Compound; Space group; Case; Method; Theoretical bandgap [eV]
Sn3GeO8; Immm; -2.4% biaxial strain in the (001) plane, other dimensions held; HSE06; 3.6